Calculated properties

Calculations on the band of the antisymmetric C-H stretch of CH3 bonded to O (the higher in wavenumber of 2 such; 3 modes per cell) at the reacting site after the step O-H* + O-Hf(OMe)3* → (O)2Hf(OMe)2* + MeOH (earlier: Hf(OMe)4 monomer binds at O-H and loses OMe as MeOH) on amorphous SiO$_2$ surface with 4.1 OH groups per nm² (A$_{cell}$ = 1.5 nm²) with DFT (PBEsol) (remark: not checked against measurements; one small patch, and a learned potential made the glass; the product may have lower forms) yield an infrared intensity (per cell, field normal to the surface) of 9.2 km/mol.
With r2SCAN+rVV10//rev-vdW-DF2, we obtain for the dissociation of adsorbed SiBr$_3$I into adsorbed SiBr$_3$ and I on Si/Ti-terminated C54 TiSi$_2$(131) (a < b < c setting) (remark: the same calculation in rev-vdW-DF2 missed its lab check; an adsorbate has partly split; it probably has a faster way to split; no saddle, as the path falls straight to the products; the top lies below the separated reactants or products) an energy of the proposed path's top above the adsorbed reactant of -0.04 eV.
Calculations on a freestanding 0.22-nm-thick (0001)-oriented thin film of hexagonal niobium disilicide (P6$_2$22) (1 monolayer, 300 K, transport along [10$\bar{1}$0]) with DFT (r2SCAN) (remark: not checked against measurements; magnetic here, unlike the bulk, perhaps spuriously; another spin state competes) yield a ballistic conductance per width of 4.12 G₀/nm, a ballistic conductance per cross-sectional area of 1.45 ×10¹⁵ S/m², a ratio to the bulk's ballistic conductance per area of 4.22, a ratio to the bulk's conductivity (at the same constant relaxation time) of 6.27 and a share of the ballistic conductance in the majority spin channel of 29 %.
Calculations on the reaction CH3OH* → CH2OH* + H* on Ir(211) precovered with 1.6 (EtCp) per nm² (1.82 nm² cell) with harmonic transition-state theory on RPBE//rev-vdW-DF2 (remark: the barrier may be too high, as the path starts above the reactants' lowest state) yield a log10 of the forward rate constant in s⁻¹ (200 °C) of 8.2, a log10 of the forward rate constant in s⁻¹ (300 °C) of 8.9, a log10 of the forward rate constant in s⁻¹ (400 °C) of 9.5 and a log10 of the backward rate constant in s⁻¹ (300 °C, per site at unit coverages) of 3.4.
Calculations on Tc on the Hf site in monoclinic hafnium oxide (charge 0, spin 3/2, about C1 symmetry, nucleus: O with 1 Tc at 2.13 Å and 3 Hf at 2.15 to 2.27 Å, 2.13 Å from the atom with the most spin) with r2SCAN on HSE06 geometries yield a quadrupole coupling eQVzz/h of ¹⁷O of -1.88 MHz and a net spin on the atom (in its Voronoi cell) of 0.061 electrons.
With r2SCAN molecular dynamics, we obtain for the recoil ejection of CuO from the surface of pristine Cu(111) after an uptake of 4.6 O atoms nm⁻² (single trajectory, E$_{recoil}$ = 7.869 eV, whole-group kick of CuO (shared ligands counted) outward along the surface normal, 9 Cu-Cu + 2 O-Cu anchoring bonds, Cu depth 1.10 Å below the highest atom, 0.66 nm² cell at 0 K) a magnetic moment within the CuO's atomic spheres (at 128.42 fs) of 0.00 μB and a magnetic moment within the CuO's atomic spheres (at 180.31 fs) of 0.79 μB.
With PBE0-D3(BJ)//ωB97X-D3(BJ), we obtain for the reactant complex of the gas-phase abstraction Rh(EtCp)(CO)2 + NH2 → Rh(cyclo[C(CH2CH2)CHCHCHCH])(CO)2 + NH3 (spin doublet) (remark: not checked against measurements) an enthalpy at 298 K relative to the separated reactants of -12.7 kJ/mol.
Calculations on a Zn atom (bonded to 5 O at 1.95 to 2.37 Å) in a-GaZnO (Ga:Zn = 1:2) (melt-quench model no. 5, without defects) with LAK on r2SCAN geometries (remark: such values missed their lab check; a learned potential made the glass) yield a quadrupole coupling C_Q of ⁶⁷Zn of 34.9 MHz.
Calculations on an ordered monolayer of the carboxylic acid C5H10O2 (R-COOH → RCOO* + H*, R = butyl, H* on a surface anion) on clean rutile SnO$_2$ (110) surface (areal density 4.66 nm⁻², 2-molecule supercell) with BEEF-vdW on rev-vdW-DF2 geometries (remark: this kind of calculation missed its lab check; sensitive to the slab's thickness; such changes were mostly too negative; not every molecule is bonded to the surface; protons moved, so the layer isn't quite the equation's product) yield a change in work function on coating (the step in the vacuum level, with no band bending) of -2.06 eV.
Calculations on interstitial In (In$_{\mathrm{i}}$) diffusion in tetragonal iridium oxide (P4$_2$/mnm) with DFT (r2SCAN) (remark: a structure wasn't relaxed in its final electronic state) yield a Bader charge of In (at the transition state) of 1.76 e, a magnetic moment of In (at the transition state) of 0 μB, a relaxation volume (at the transition state) of 17.1 Å³, a shortest In-O distance (at the transition state) of 2.10 Å and a shortest In-Ir distance (at the transition state) of 2.56 Å.
With DFT (r2SCAN), we obtain for interstitial Zn (Zn$_{\mathrm{i}}$) diffusion in hexagonal hafnium diboride (P6/mmm) (remark: not checked against measurements; a lower path may be missing) a migration barrier (along [001]) of 3.51 eV, a upper bound on the migration barrier (in all three dimensions) of 3.59 eV and a migration barrier as a true interstitial, never resting on a host atom's site of 0.26 eV.
Calculations on CHF$_3$ on an otherwise clean Pd(111) surface (0.95 intact molecules per nm²) with rev-vdW-DF2 (remark: the same calculation in r2SCAN+rVV10 missed its lab check) yield an adsorption energy (negative if bound) of -0.20 eV.
Calculations on an ordered monolayer of the carboxylic acid C11H5F17O2 (R-COOH → RCOO* + ½ H2, R = 1H,1H,2H,2H-perfluorodecyl) on adsorbate-free Re(0001) surface (areal density 3.05 nm⁻², 1-molecule supercell) with r2SCAN+rVV10 on rev-vdW-DF2 geometries (remark: not checked against measurements) yield a reaction energy per molecule (from the uncoated surface and the gas, negative if favourable) of -2.43 eV and a work function of the uncoated surface of 5.17 eV.
With HSE06 ΔSCF on r2SCAN geometries, we obtain for an O atom (neighbours Ga at 1.86 Å (which has 5 O), Ga at 1.89 Å (5 O), Ga at 1.91 Å (4 O)) in a-InGaO (In:Ga = 1:5) (melt-quench model no. 6, without defects) (remark: not checked against measurements; a learned potential made the glass) a core-level O 1s binding-energy shift (relative to its element's mean in the defect-free film) of 0.48 eV.
Calculations on Be on the Ga site neighboring the Ga vacancy in wurtzite gallium nitride (P6$_3$mc) (ground-state configuration in each charge state) with hybrid DFT (HSE06) (remark: not checked against measurements) yield a relaxation volume (charge -2, Fermi level at the valence band top) of -3.1 Å³, a relaxation volume (charge -2, Fermi level at the conduction band bottom) of -15.3 Å³, a slope of the formation energy with tensile biaxial strain in the (001) plane (charge -2, Fermi level at the valence band top) of 105 meV/%, a slope of the formation energy with tensile strain under uniaxial stress along [100] (charge -2, Fermi level at the valence band top, minimum over orientations) of 16 meV/% and a slope of the formation energy with tensile strain under uniaxial stress along [100] (charge -2, Fermi level at the valence band top, maximum over orientations) of 47 meV/%.
Calculations on the band of the rock of GeH3 bonded to Ge (2 modes per cell) at the reacting site after the step GeH4(g) → GeH3* + H* (at neighbouring atoms of two dimers in one row (bare Si and bare Ge)) on clean (2 × 1) Si(001) surface (A$_{cell}$ = 2.4 nm²) with rev-vdW-DF2 (remark: not checked against measurements; the product may have lower forms) yield an infrared intensity (per cell, field normal to the surface) of 0.6 km/mol.
With hybrid DFT (HSE06), we obtain for Hf on the Al site neighboring Mg on the Al site in theta-alumina (charge +1, spin 1/2, on the Al site with 6 O at a mean 1.93 Å and the Al site with 6 O at a mean 1.93 Å, about C1 symmetry, nucleus: O with 3 Al at 1.76 to 1.89 Å, 2.93 Å from the atom with the most spin) (remark: HSE06, which gave the structure, may spread the hole too far) an isotropic ¹⁷O hyperfine coupling a of -6.24 MHz, an axial ¹⁷O hyperfine coupling b (A∥ = a + 2b) of -6.78 MHz, a quadrupole coupling eQVzz/h of ¹⁷O of 2.43 MHz, a field-gradient asymmetry η of 0.28, a net spin on the atom (in its Voronoi cell) of 0.037 electrons and a net s spin on the atom (in its PAW sphere) of 0.001 electrons.
Calculations on AlCl3 adsorbed on Al/Ru-terminated RuAl(110) with RPBE//rev-vdW-DF2 (remark: the same calculation in rev-vdW-DF2 missed its lab check on binding energies) yield a harmonic free energy of adsorption at 10 Pa (200 °C) of 0.03 eV, a harmonic free energy of adsorption at 10 Pa (300 °C) of 0.28 eV and a harmonic free energy of adsorption at 10 Pa (400 °C) of 0.52 eV.
With r2SCAN+rVV10, we obtain for a C atom (bonded to 3 H and C) of intact adsorbed EtOH on fluorinated wurtzite ZnO(10$\bar{1}$0) (F coverage 11.9 nm⁻²) (surface concentration Γ = 0.75 nm⁻²) (remark: the surface is metastable, as it has a lower form) a bond length C-H of 1.09 Å, a bond length C-C of 1.51 Å and a height above the adsorbate-free surface's top heavy atom of 1.9 Å.
Calculations on an In atom (with a share of the trapped electrons; neighbours O at 2.06, 2.14, 2.21 and 2.24 Å; nearest metal Zn at 2.73 Å; 5.04 Å from the defect) at interstitial H (charge -1; as a hydroxyl; nearest metals Zn at 2.3 Å, Zn at 2.4 Å, Zn at 2.7 Å, In at 2.7 Å and In at 3.0 Å) in a-InZnO (In:Zn = 2:1) with DFT (r2SCAN) (remark: such values missed their lab check, which had only other elements; a learned potential made the glass; it may ionize in a larger cell; metals trap two of the electrons, and in HSE06 such forms are almost never as stable as charge +1) yield a quadrupole coupling C_Q of ¹¹⁵In of 128 MHz and a field-gradient asymmetry η of 0.66.
Calculations on Cl diffusion along the coincidence interface of Cu(001) with TiN(001) (matched at 13:9 surface cells, rotated by 33.7°, TiN strained by 1.5% and 1.5%) with RPBE (remark: the same calculation in r2SCAN missed its lab check; an idealized interface; may depend on the cell's width) yield a migration barrier of the Cl interstitial or interstitialcy (along [110]) of 1.00 eV and a migration barrier of the Cl interstitial or interstitialcy (along [-110]) of 1.00 eV.
With r2SCAN+rVV10, we obtain for the band of the scissor of NH2 bonded to Si (2 modes per cell) at the reacting site after the step N-H* + Si(nPr)(OMe)3 → N-Si(nPr)(OMe)2* + MeOH on β-Si$_3$N$_4$(0001) surface terminated with 6.0 NH$_2$ and 6.0 NH per nm² (A$_{cell}$ = 1.5 nm²) (remark: such values missed their lab check in r2SCAN+rVV10; the product may have lower forms) a harmonic wavenumber of the band's lowest mode of 1524 cm-1 and a harmonic wavenumber of the band's highest mode of 1530 cm-1.
Calculations on Be on the Si site in zinc-blende silicon carbide (3C polytype, charge -1, spin 1/2, about C3v symmetry, nucleus: Si with 4 C at 1.88 to 1.89 Å, 3.47 Å from the atom with the most spin, mean of 3 alike) with DD-PBE0 on HSE06 geometries yield a net spin on the atom (in its Voronoi cell) of -0.001 electrons.
With r2SCAN on HSE06 geometries, we obtain for a substitutional As atom neighboring a lattice vacancy in diamond-cubic germanium (at the measured lattice, charge 0, spin 1/2, about Cs symmetry, nucleus: Ge with 4 Ge at 2.45 to 2.46 Å, 4.18 Å from the atom with the most spin) (remark: probably depends on the cell's size; sensitive to the k-mesh; rough, as it's sensitive to the k-mesh; the isotropic part lacks core polarization) an isotropic ⁷³Ge hyperfine coupling a of -6.80 MHz and an axial ⁷³Ge hyperfine coupling b (A∥ = a + 2b) of -2.04 MHz.
With hybrid DFT (HSE06), we obtain for C on the O site neighboring the O vacancy in monoclinic gallium oxide (3-fold Ga-coordinated O site (mean distance 1.91 Å) and 4-fold Ga-coordinated O site (mean distance 2.01 Å), total magnetic moment 1 μB for q = +1 and 0 μB for q = 0, metastable configuration for q = +1) (remark: one charge is never the lowest (negative U); the host also self-traps holes; such barriers missed their lab check, and real ones can be far lower) a Marcus capture barrier (hole capture at charge 0) of 0.25 eV.
With r2SCAN molecular dynamics, we obtain for the recoil ejection of F from the surface of rearranged form of amorphous InGaZnO4 with OH, then modified (added HF: 5.2 per nm²) (kick along the outward normal to the F atom, which has 1 F-Zn bond to the surface and lies 0.69 Å below the highest atom, 1.16 nm² cell at 0 K) (remark: not checked against measurements; the fragment may still share charge with the slab where its flight was stopped; a learned potential made the glass) a threshold recoil energy of 6.25 eV and a ratio of the threshold recoil energy to the frozen-atom removal energy of 1.03.
Calculations on wurtzite AlN with 16.7% Ga and 16.7% Y on the cation sublattice (cell relaxed to zero stress, single Al$_{32}$Ga$_8$Y$_8$N$_{48}$ SQS, all units switched together via the layered hexagonal phase) with DFT (r2SCAN) (remark: the same calculation in r2SCAN+rVV10 missed its lab check; real films switch at far lower fields) yield an intrinsic coercive field from the path's steepest slope (forward) of 30.4 MV/cm and an intrinsic coercive field from the path's steepest slope (backward) of 30.4 MV/cm.
Calculations on a Pt monomer on Mo(211) with transition-state theory on PBEsol with r2SCAN+rVV10's prefactor (remark: the same calculation in r2SCAN+rVV10 missed its lab check on barriers) yield a rate per path of hopping in the second easiest direction (25 °C) of 2.2e-10 s⁻¹, a rate per path of hopping in the second easiest direction (100 °C) of 5.1e-06 s⁻¹, a rate per path of hopping in the second easiest direction (250 °C) of 0.49 s⁻¹ and a rate per path of hopping in the second easiest direction (400 °C) of 280 s⁻¹.
Calculations on the binding of C$_6$H$_6$O$_3$ to [WO$_4$]²⁻ in water to give [WO$_3$(C$_6$H$_5$O$_3$)(OH)]²⁻ (ligand, in any protonation state: maltolate) with PBE0-D3(BJ)/SMD//B3LYP-D4 with no outer waters (remark: not checked against measurements, and ωB97M-V/SMD's mean absolute error on binding constants is 9.3 log units) yield a log10 of the equilibrium constant at 25 °C of -3.8.
With r2SCAN ΔSCF on r2SCAN+rVV10 geometries, we obtain for a C atom (bonded to H, 2 C and Zr; one of 5 alike) of intact adsorbed ZrCp(NMe2)3 on pristine (010) facet of Pnma NiSi (smallest lattice constant b) (surface concentration Γ = 0.44 nm⁻²) (remark: not checked against measurements; the thin slab distorts; the surface is metastable, as it has a lower form; partly dissociated, with a bond stretched by over 18%) an initial-state part of the C 1s shift (relative to C bonded to H, 2 C and Zr in gaseous ZrCp(NMe2)3, after adding the adsorbate-free surface's work function) of 1.47 eV.
With r2SCAN on r2SCAN+rVV10 geometries, we obtain for a surface Ti atom (bonded to 2 N, and to 3 O of the adsorbate; 1.4 Å above the adsorbate-free surface's top heavy atom) beside reacted O3 (split into HO2 (with H from the slab, on Ti) and O (on Ti)) on (111) surface of TiN with a full NH overlayer where the next nitrogen layer would lie (surface concentration Γ = 1.08 nm⁻²) (remark: an idealized termination; other products may be lower) a Bader charge of Ti (ground state) of 2.09 e and a Bader charge of Ti (with the core hole, counting its charge) of 1.84 e.
With RPBE//rev-vdW-DF2, we obtain for adsorbed I atom on the Si-terminated (011) surface of IrSi (cell axes b < a < c) carrying 19.1 preadsorbed Ir per nm² (lateral cell area: 1.57 nm²) (remark: the same calculation in rev-vdW-DF2 missed its lab check on clean surfaces; the surface itself rearranges) an adsorption energy (negative if bound) of -2.44 eV and a change in adsorption energy from the clean surface (positive if weaker) of -0.30 eV.